Simulation summary

Q: What does DD-PBE0 give for diffusion of the pair of substitutional Ge and a vacancy on Si sites along the Σ5 (001) twist grain boundary in diamond-cubic Si (q = 0) (remark: not checked against measurements)?
A: The segregation energy from the same defect in bulk Si (negative if bound) is -2.30 eV.